Simulation summary

[r²SCAN] zirconium vanadium carbide (ZrVC2) (space group P4/mmm, no. 123), -1.5% isotropic strain within the (001) plane: density of states at the Fermi level = 0.477 states/eV per atom, mean Fermi velocity = 4.107 10⁵ m/s, energy relative to the unstrained cell = 9.338 meV/atom, mean in-plane stress, positive in tension = -9.190 GPa
[PW91] tungsten titanium vanadium silicide (WTiV2Si4) (space group Pmm2, no. 25): density of states within about 0.2 eV of the Fermi level = 0.488 states/eV per atom